Within r2SCAN meta-GGA, CaMgGe₂ (space group Pnma, No. 62) is found to have a ΔEf of -0.46 eV atom⁻¹.
Within r2SCAN meta-GGA, TiFeIrZn (space group I4̄m2, No. 119) is found to have a ΔEf of -0.41 eV atom⁻¹.
Gd₂Si₄CN₆ (space group P2₁/c, No. 14) was studied in r2SCAN meta-GGA, where its ΔEf equals -1.37 eV atom⁻¹.
KNiScCl₆ (space group P312, No. 149) was studied in r2SCAN+U+rVV10, where its ΔEf equals -1.93 eV atom⁻¹.
LiInCr4S8 (space group F-43m) was studied in r2SCAN meta-GGA, where its ΔEf equals -1.10 eV atom⁻¹.
Within r2SCAN meta-GGA, Na₄FeU₃N₈ (space group C2/m, No. 12) is found to have a ΔEf of -0.95 eV atom⁻¹.
Within r2SCAN meta-GGA, La₆CoIr (space group R3̄, No. 148) is found to have a ΔEf of -0.23 eV atom⁻¹.
Within r2SCAN+rVV10, ordered Rb₀.₅K₁.₅AgSb (space group Pm, No. 6) is found to have a ΔEf of -0.47 eV atom⁻¹.
Cs₃Cu₂SnBr₉ (space group P3̄m1, No. 164) was studied in r2SCAN+rVV10, where its ΔEf equals -1.22 eV atom⁻¹.
Within r2SCAN+rVV10, C₁₆H₁₁NO₃ (space group P1̄, No. 2) is found to have a ΔEf of -0.12 eV atom⁻¹.
Within r2SCAN+U, SrFePoO6 (space group C2) is found to have a ΔEf of -1.57 eV atom⁻¹.
Within r2SCAN meta-GGA, ZrAl₂B₆ (space group P6/mmm, No. 191) is found to have a ΔEf of -0.30 eV atom⁻¹.